olivine-type GeInLiO4 by DFT-r2SCAN -> energy offset between the first and second valence bands 0.00 eV
Ag2SnTe2 (Pm) by r2SCAN+rVV10 -> energy offset between the first and second valence bands 0.04 eV
half-Heusler BiNiSc by DFT-r2SCAN -> energy offset between the first and second valence bands 0.00 eV
rhombohedral CsScSe2 (R-3m) by r2SCAN+rVV10 -> energy offset between the first and second valence bands 0.00 eV
cubic ClFr (Pm-3m) by r2SCAN+rVV10 -> energy offset between the first and second valence bands 0.00 eV
hexagonal BiRb3 by r2SCAN+rVV10 -> energy offset between the first and second valence bands 0.00 eV
orthorhombic Na2(H2SeO3)(SeO4)·H2O (Cmc2_1) by DFT-r2SCAN -> energy offset between the first and second valence bands 0.06 eV
triclinic C32H24N2O2 (P-1) by r2SCAN+rVV10 -> energy offset between the first and second valence bands 0.11 eV